Simulation summary

We ran MACE-MPA-0 (machine-learned potential) on monoclinic In3Al2Ga2P2As5 (space group Cm, No. 8) and found that its volume is 25.2 Å³/atom.

We ran DFT (PBEsol) on tetragonal NbWO4 (space group I41md, No. 109) and found that its heat of formation is -2.29 eV atom⁻¹.

When the (010) surface of orthorhombic NaLi2AsO4 (space group Pmn21, No. 31) (10.4 Å thin film) is calculated with HSE06 hybrid DFT, the electron affinity (EA) is 1.50 eV.

We ran r2SCAN meta-GGA on the (100) surface of tetragonal CaMgPt2Al (space group I-4m2, No. 119) (12.3 Å thin film) and found that its average DOS within approximately ±0.2 eV of the Fermi level is 0.371 states/eV per atom.

We ran PET-OMat-S (machine-learned potential) on monoclinic HfZrFe2Cu (space group Cc, No. 9) and found that its polycrystalline shear wave velocity is 2.123 km/s and its Debye temperature from elastic wave velocities is 285.6 K.

We ran OFR2 on monoclinic La6PtSe5 (space group C2/m, No. 12) (remark: doubtful: it includes the strain energy of another functional's geometry) and found that its heat of formation is -1.99 eV atom⁻¹.

When the (100) surface of tetragonal HfAg3 (space group P4/nmm, No. 129) (4.8 Å thin film) is calculated with r2SCAN meta-GGA, the calculated band gap is 0.00 eV.

When Se substituting for P (site 2 of 2) in MgP2 (space group Pna21) (1 in 16) is calculated with r2SCAN meta-GGA, the length of lattice vector a is 9.874 Å, the b-axis length is 5.360 Å, the c lattice constant is 5.296 Å, the average distance from the dopant site to its 2 nearest neighbors is 2.495 Å and the change in cell volume per atom is 1.057 %.

When a neutral La-site vacancy (VLa) (13-fold site) in tetragonal CaLa2Zn (space group P4mm, No. 99) (32-atom cell, chemical potentials of the pure elements) is calculated with r²SCAN+D3(BJ)-ATM+SOC (remark: doubtful: it includes the strain energy of another functional's geometry), the energy of formation is 1.77 eV.

We ran DFT-LDA on the (10-10) surface of rhombohedral K2AgNiBr6 (space group R-3, No. 148) (4.2 Å thin film) and found that its ionization energy is 6.44 eV.

When a sheet of tetragonal Au2BrI (space group P42cm, No. 101) (2L) is calculated with HSE06+D3(BJ) (remark: doubtful), the ionization energy is 4.89 eV.

We ran HSE06 hybrid DFT on the (11-20) surface of rhombohedral PdNiF6 (space group R-3, No. 148) (7.4 Å thin film) and found that its mean NN distance is 1.908 Å, its slab thickness between the outermost nuclei is 7.413 Å and its shortest interatomic distance is 1.852 Å.